r2SCAN gives an In atom (bonded to 5 O; 3.20 Å from the defect) at an O vacancy (charge +2; the missing O was bonded to 2 In and 1 Ga; nearest metals Ga at 2.1 Å, In at 2.3 Å, In at 3.2 Å, In at 3.2 Å and Zn at 4.0 Å) in low-density non-crystalline InGaZnO<sub>4</sub> (mass density 4.75 g/cm³) (remark: not checked against measurements; a learned potential made the glass; includes a lasting rearrangement of the glass; without the cell's charged background, about 0.2 eV higher per unit of positive charge; with the core hole its sign may differ) an initial-state In 1s binding-energy shift (relative to its element's mean in the defect-free film) of -0.14 eV and an initial-state In 1s binding-energy shift (relative to the same atom without the defect) of 0.01 eV.
r2SCAN predicts that an In atom (bonded to 5 O and 1 H; to 6 O without the defect; 2.16 Å from the defect) at an O vacancy holding two H (charge +2; as one H on metal and a hydroxyl; the missing O was bonded to 4 In; nearest metals In at 2.2 Å, In at 2.2 Å, In at 2.2 Å, In at 2.7 Å and In at 3.8 Å) in amorphous In-Ga oxide (In:Ga = 3:1) (remark: not checked against measurements; a learned potential made the glass; without the cell's charged background, about 0.2 eV higher per unit of positive charge; with the core hole its sign may differ) has an initial-state In 1s binding-energy shift (relative to its element's mean in the defect-free film) of 0.50 eV and an initial-state In 1s binding-energy shift (relative to the same atom without the defect) of 0.56 eV.
r2SCAN gives an In atom (bonded to 6 O; 3.30 Å from the defect) at interstitial H (charge +1; as a hydroxyl; nearest metals In at 2.5 Å, In at 2.6 Å, In at 2.7 Å, In at 2.7 Å and Ga at 3.2 Å) in amorphous oxide of In and Ga in the atomic ratio 2:1 (remark: not checked against measurements; a learned potential made the glass; without the cell's charged background, about 0.2 eV higher per unit of positive charge; with the core hole its sign may differ) an initial-state In 1s binding-energy shift (relative to its element's mean in the defect-free film) of 0.47 eV and an initial-state In 1s binding-energy shift (relative to the same atom without the defect) of 0.09 eV.
r2SCAN predicts that an In atom (bonded to 6 O; 3.61 Å from the defect) at an O vacancy (charge +2; the missing O was bonded to 2 In, 1 Ga and 1 Zn; nearest metals In at 2.3 Å, In at 2.3 Å, Ga at 2.3 Å, Zn at 2.4 Å and Ga at 3.6 Å) in a-In–Ga–Zn–O with cation ratio In:Ga:Zn = 3:2:1 (remark: not checked against measurements; a learned potential made the glass; includes a lasting rearrangement of the glass; without the cell's charged background, about 0.2 eV higher per unit of positive charge; with the core hole its sign may differ) has an initial-state In 1s binding-energy shift (relative to its element's mean in the defect-free film) of 0.31 eV and an initial-state In 1s binding-energy shift (relative to the same atom without the defect) of 0.44 eV.
r2SCAN predicts that an In atom (bonded to 5 O; 3.89 Å from the defect) at interstitial H (charge -1; as H on metal; nearest metals In at 1.8 Å, In at 2.7 Å, Zn at 2.9 Å, In at 2.9 Å and Zn at 3.5 Å) in amorphous oxide of In and Zn in the atomic ratio 1:1 (remark: not checked against measurements; a learned potential made the glass; the structure isn't a minimum in HSE06; usually not the lowest form at this charge; without the cell's charged background, about 0.2 eV higher per unit of positive charge; with the core hole its sign may differ) has an initial-state In 1s binding-energy shift (relative to its element's mean in the defect-free film) of -0.14 eV and an initial-state In 1s binding-energy shift (relative to the same atom without the defect) of -0.02 eV.
r2SCAN predicts that an In atom (bonded to 5 O; 3.91 Å from the defect) at interstitial H (charge +1; as a hydroxyl; nearest metals Ga at 2.4 Å, In at 2.8 Å, Ga at 2.8 Å, In at 3.0 Å and Ga at 3.1 Å) in amorphous oxide of In and Ga in the atomic ratio 1:2 (remark: not checked against measurements; a learned potential made the glass; without the cell's charged background, about 0.2 eV higher per unit of positive charge; with the core hole its sign may differ) has an initial-state In 1s binding-energy shift (relative to its element's mean in the defect-free film) of -0.15 eV and an initial-state In 1s binding-energy shift (relative to the same atom without the defect) of -0.01 eV.
r2SCAN predicts that an In atom (with a share of the trapped electrons; neighbours O at 2.08, 2.16 and 2.19 Å; H at 2.24 Å; nearest metal Zn at 2.56 Å; 1.97 Å from the defect) at an O vacancy with one H 3.7 Å away (charge -1; as H on metal; the missing O was bonded to 2 In and 2 Zn; the metals nearest to the vacant site are Zn at 1.8 Å, In at 2.0 Å, Zn at 2.3 Å, In at 2.7 Å and In at 3.4 Å) in a-In–Ga–Zn–O with cation ratio In:Ga:Zn = 5:1:6 (remark: not checked against measurements; a learned potential made the glass; it may ionize in a larger cell; metals trap two of the electrons, and in HSE06 such forms are almost never as stable as charge +1; without the cell's charged background, about 0.2 eV higher per unit of positive charge; with the core hole its sign may differ) has an initial-state In 1s binding-energy shift (relative to its element's mean in the defect-free film) of -0.01 eV and an initial-state In 1s binding-energy shift (relative to the same atom without the defect) of -0.31 eV.
r2SCAN gives an In atom (bonded to 5 O and 1 H; to 6 O without the defect; 2.02 Å from the defect) at an O vacancy with one H 4.3 Å away (charge -1; as H on metal; the missing O was bonded to 2 In and 2 Zn; the metals nearest to the vacant site are In at 1.7 Å, Zn at 1.9 Å, Zn at 2.0 Å, Zn at 2.6 Å and Zn at 3.3 Å) in a-In–Ga–Zn–O with cation ratio In:Ga:Zn = 1:1:2 (remark: not checked against measurements; a learned potential made the glass; it may ionize in a larger cell; metals trap two of the electrons, and in HSE06 such forms are almost never as stable as charge +1; includes a lasting rearrangement of the glass; without the cell's charged background, about 0.2 eV higher per unit of positive charge; with the core hole its sign may differ) an initial-state In 1s binding-energy shift (relative to its element's mean in the defect-free film) of 0.52 eV and an initial-state In 1s binding-energy shift (relative to the same atom without the defect) of 0.12 eV.
r2SCAN gives an In atom (bonded to 4 O and 1 H; to 5 O without the defect; 1.91 Å from the defect) at an O vacancy holding one H (charge -1; as H on metal; the missing O was bonded to 2 In and 2 Zn; nearest metals Zn at 1.9 Å, In at 1.9 Å, Zn at 2.4 Å, In at 2.6 Å and Zn at 3.0 Å) in amorphous In-Zn oxide (In:Zn = 1:2) (remark: not checked against measurements; a learned potential made the glass; it may ionize in a larger cell; metals trap two of the electrons, and in HSE06 such forms are almost never as stable as charge +1; without the cell's charged background, about 0.2 eV higher per unit of positive charge; with the core hole its sign may differ) an initial-state In 1s binding-energy shift (relative to its element's mean in the defect-free film) of 0.09 eV and an initial-state In 1s binding-energy shift (relative to the same atom without the defect) of -0.05 eV.
r2SCAN gives an In atom (with a share of the trapped electrons; neighbours O at 2.14, 2.15, 2.20 and 2.34 Å; nearest metal Ga at 2.69 Å; 1.87 Å from the defect) at an O vacancy with one H 3.2 Å away (charge -1; as H on metal; the missing O was bonded to 1 In, 1 Ga and 2 Zn; the metals nearest to the vacant site are Ga at 1.5 Å, In at 1.9 Å, Zn at 2.2 Å, In at 3.0 Å and In at 3.6 Å) in a-In–Ga–Zn–O with cation ratio In:Ga:Zn = 2:1:2 (remark: not checked against measurements; a learned potential made the glass; metals trap two of the electrons, and in HSE06 such forms are almost never as stable as charge +1; without the cell's charged background, about 0.2 eV higher per unit of positive charge; with the core hole its sign may differ) an initial-state In 1s binding-energy shift (relative to its element's mean in the defect-free film) of 0.26 eV and an initial-state In 1s binding-energy shift (relative to the same atom without the defect) of 0.29 eV.
r2SCAN gives an In atom (bonded to 5 O; 3.44 Å from the defect) at interstitial H (charge -1; as a hydroxyl; nearest metals Ga at 2.4 Å, In at 2.7 Å, In at 2.8 Å, Ga at 3.0 Å and Ga at 3.1 Å) in amorphous In-Ga oxide (In:Ga = 1:1) (remark: not checked against measurements; a learned potential made the glass; it may ionize in a larger cell; metals trap two of the electrons, and in HSE06 such forms are almost never as stable as charge +1; without the cell's charged background, about 0.2 eV higher per unit of positive charge; with the core hole its sign may differ) an initial-state In 1s binding-energy shift (relative to its element's mean in the defect-free film) of -0.09 eV and an initial-state In 1s binding-energy shift (relative to the same atom without the defect) of 0.11 eV.
r2SCAN gives an In atom (bonded to 5 O and 1 H; to 5 O without the defect; 1.99 Å from the defect) at interstitial H (charge -1; as H on metal; nearest metals Ga at 1.9 Å, Ga at 2.0 Å, In at 2.0 Å, Zn at 2.6 Å and In at 3.3 Å) in a-In–Ga–Zn–O with cation ratio In:Ga:Zn = 2:3:1 (remark: not checked against measurements; a learned potential made the glass; usually not the lowest form at this charge; without the cell's charged background, about 0.2 eV higher per unit of positive charge; with the core hole its sign may differ) an initial-state In 1s binding-energy shift (relative to its element's mean in the defect-free film) of 0.34 eV and an initial-state In 1s binding-energy shift (relative to the same atom without the defect) of 0.03 eV.
r2SCAN predicts that an In atom (bonded to 5 O; 3.12 Å from the defect) at interstitial H (charge -1; as H on metal; nearest metals Ga at 1.6 Å, Ga at 2.1 Å, In at 3.1 Å, Ga at 3.3 Å and Ga at 3.4 Å) in a-In–Ga–Zn–O with cation ratio In:Ga:Zn = 1:4:1 (remark: not checked against measurements; a learned potential made the glass; usually not the lowest form at this charge; includes a lasting rearrangement of the glass; without the cell's charged background, about 0.2 eV higher per unit of positive charge; with the core hole its sign may differ) has an initial-state In 1s binding-energy shift (relative to its element's mean in the defect-free film) of 0.11 eV and an initial-state In 1s binding-energy shift (relative to the same atom without the defect) of -0.17 eV.
r2SCAN gives an In atom (bonded to 6 O; 3.90 Å from the defect) at interstitial H (charge -1; as H on metal; nearest metals In at 1.8 Å, In at 2.1 Å, In at 2.4 Å, Zn at 3.0 Å and Zn at 3.1 Å) in amorphous oxide of In and Zn in the atomic ratio 2:1 (remark: not checked against measurements; a learned potential made the glass; usually not the lowest form at this charge; without the cell's charged background, about 0.2 eV higher per unit of positive charge; with the core hole its sign may differ) an initial-state In 1s binding-energy shift (relative to its element's mean in the defect-free film) of 0.15 eV and an initial-state In 1s binding-energy shift (relative to the same atom without the defect) of -0.08 eV.
r2SCAN predicts that an In atom (bonded to 5 O; to 6 O without the defect; 2.55 Å from the defect) at an O vacancy holding one H (charge +1; as H on metal; the missing O was bonded to 4 In; nearest metals In at 2.2 Å, In at 2.3 Å, In at 2.3 Å, In at 2.6 Å and In at 3.9 Å) in amorphous-phase In<sub>2</sub>O<sub>3</sub> (remark: not checked against measurements; a learned potential made the glass; without the cell's charged background, about 0.2 eV higher per unit of positive charge; with the core hole its sign may differ) has an initial-state In 1s binding-energy shift (relative to its element's mean in the defect-free film) of 0.49 eV and an initial-state In 1s binding-energy shift (relative to the same atom without the defect) of 0.29 eV.
r2SCAN predicts that an In atom (bonded to 5 O; 3.99 Å from the defect) at interstitial H (charge -1; as H on metal; nearest metals Zn at 1.7 Å, Zn at 1.7 Å, Zn at 2.6 Å, In at 2.6 Å and In at 3.3 Å) in amorphous In-Zn oxide (In:Zn = 1:5) (remark: not checked against measurements; a learned potential made the glass; usually not the lowest form at this charge; without the cell's charged background, about 0.2 eV higher per unit of positive charge; with the core hole its sign may differ) has an initial-state In 1s binding-energy shift (relative to its element's mean in the defect-free film) of 0.21 eV and an initial-state In 1s binding-energy shift (relative to the same atom without the defect) of -0.18 eV.
r2SCAN predicts that an In atom (with a share of the trapped electrons; neighbours O at 2.10, 2.19 and 2.26 Å; nearest metal In at 3.26 Å; 1.86 Å from the defect) at an O vacancy (charge 0; the missing O was bonded to 4 In; nearest metals In at 1.9 Å, In at 2.3 Å, In at 2.5 Å, In at 2.7 Å and Zn at 3.1 Å) in amorphous oxide of In and Zn in the atomic ratio 5:1 (remark: not checked against measurements; a learned potential made the glass; it may ionize in a larger cell; with the core hole its sign may differ) has an initial-state In 1s binding-energy shift (relative to its element's mean in the defect-free film) of 0.35 eV and an initial-state In 1s binding-energy shift (relative to the same atom without the defect) of 0.00 eV.
r2SCAN predicts that an In atom (bonded to 6 O; 3.73 Å from the defect) at an O vacancy with one H 3.5 Å away (charge -1; as H on metal; the missing O was bonded to 2 In and 1 Ga; the metals nearest to the vacant site are In at 1.7 Å, In at 1.8 Å, In at 2.1 Å, In at 3.0 Å and In at 3.6 Å) in a-In–Ga–Zn–O with cation ratio In:Ga:Zn = 4:1:1 (remark: not checked against measurements; a learned potential made the glass; it may ionize in a larger cell; metals trap two of the electrons, and in HSE06 such forms are almost never as stable as charge +1; without the cell's charged background, about 0.2 eV higher per unit of positive charge; with the core hole its sign may differ) has an initial-state In 1s binding-energy shift (relative to its element's mean in the defect-free film) of -0.16 eV and an initial-state In 1s binding-energy shift (relative to the same atom without the defect) of 0.07 eV.
r2SCAN gives an In atom (bonded to 7 O; 3.68 Å from the defect) at an O vacancy with one H 4.0 Å away (charge -1; as H on metal; the missing O was bonded to 2 In and 2 Zn; the metals nearest to the vacant site are Ga at 1.6 Å, In at 1.6 Å, Zn at 2.1 Å, Ga at 3.2 Å and Zn at 3.4 Å) in amorphous In-Ga-Zn oxide (In:Ga:Zn = 3:1:1) (remark: not checked against measurements; a learned potential made the glass; it may ionize in a larger cell; metals trap two of the electrons, and in HSE06 such forms are almost never as stable as charge +1; without the cell's charged background, about 0.2 eV higher per unit of positive charge; with the core hole its sign may differ) an initial-state In 1s binding-energy shift (relative to its element's mean in the defect-free film) of 0.20 eV and an initial-state In 1s binding-energy shift (relative to the same atom without the defect) of -0.04 eV.
r2SCAN gives an In atom (neighbours O at 2.08, 2.10, 2.17, 2.19 and 2.23 Å; nearest metal Zn at 3.15 Å; 2.33 Å from the defect) at an O vacancy (charge +2; the missing O was bonded to 2 In and 1 Zn; nearest metals Zn at 1.9 Å, In at 2.2 Å, In at 2.3 Å, In at 3.2 Å and In at 3.5 Å) in a-In–Ga–Zn–O with cation ratio In:Ga:Zn = 10:1:1 (remark: not checked against measurements; a learned potential made the glass; without the cell's charged background, about 0.2 eV higher per unit of positive charge; with the core hole its sign may differ) an initial-state In 1s binding-energy shift (relative to its element's mean in the defect-free film) of 0.44 eV and an initial-state In 1s binding-energy shift (relative to the same atom without the defect) of 0.65 eV.
r2SCAN predicts that an In atom (bonded to 6 O; 3.96 Å from the defect) at an O vacancy (charge 0; the missing O was bonded to 3 Ga; nearest metals Ga at 1.9 Å, Ga at 2.2 Å, Ga at 2.4 Å, Ga at 2.6 Å and Ga at 3.9 Å) in amorphous oxide of In and Ga in the atomic ratio 1:5 (remark: not checked against measurements; a learned potential made the glass; with the core hole its sign may differ) has an initial-state In 1s binding-energy shift (relative to its element's mean in the defect-free film) of -0.45 eV and an initial-state In 1s binding-energy shift (relative to the same atom without the defect) of 0.21 eV.
r2SCAN gives an In atom (bonded to 6 O; 3.90 Å from the defect) at two interstitial H from a split H2 (charge 0; as one H on metal and a hydroxyl; the metals nearest to either H are In at 1.7 Å, Zn at 2.5 Å, Ga at 2.6 Å, In at 2.6 Å and Ga at 3.0 Å) in amorphous In-Ga-Zn oxide (In:Ga:Zn = 2:1:1) (remark: not checked against measurements; a learned potential made the glass; the structure isn't a minimum in HSE06; with the core hole its sign may differ) an initial-state In 1s binding-energy shift (relative to its element's mean in the defect-free film) of -0.06 eV and an initial-state In 1s binding-energy shift (relative to the same atom without the defect) of -0.14 eV.
r2SCAN gives an In atom (bonded to 6 O; 3.69 Å from the defect) at interstitial H (charge +1; as a hydroxyl; nearest metals In at 2.6 Å, Ga at 2.6 Å, In at 2.7 Å, In at 3.1 Å and In at 3.2 Å) in a-In–Ga–Zn–O with cation ratio In:Ga:Zn = 2:1:3 (remark: not checked against measurements; a learned potential made the glass; includes a lasting rearrangement of the glass; without the cell's charged background, about 0.2 eV higher per unit of positive charge; with the core hole its sign may differ) an initial-state In 1s binding-energy shift (relative to its element's mean in the defect-free film) of 0.17 eV and an initial-state In 1s binding-energy shift (relative to the same atom without the defect) of 0.22 eV.